Calculated properties

Q: What does DFT (r2SCAN) give for V₂CO [R3̄m, #166] (NM calculation)?
A: The bulk modulus B0 is 271 GPa.

Task: estimate the r²SCAN+D4 result for CH₃SCl₅ [P1̄, #2].
Answer: density 1.90 g/cc and signed distance to the hull of all other phases (positive above) 112 meV per atom

Task: estimate the HSE06+D3 result for BiTaO₄ [I4₁/a, #88].
Answer: net spin moment 0.00 μB per atom

In the lab, CdS (wurtzite, P63mc) shows a formation enthalpy of -144.3 kJ/mol, or -0.7478 eV/atom (298 K).
Task: estimate the DFT (PBE) result for CdS [I4₁md, #109].
Answer: formation energy -0.34 eV per atom